Computed values

At the DFT (PBEsol) level, the band of the Hf-O stretch of O bonded to C and Hf (mixed with the skeletal bend at O bonded to C and Hf; rock of CH3 bonded to C; the higher in wavenumber of 2 such; one mode per cell) at the reacting site after the step O-H* + Hf(OEt)4 → O-Hf(OEt)3* + EtOH on alpha-cristobalite SiO₂ (101) surface carrying 4.9 × 10¹⁴ single silanols/cm² (cell area 1.6 nm²) (remark: the product may have lower forms) shows a mean length of the stretching bonds of 1.984 Å.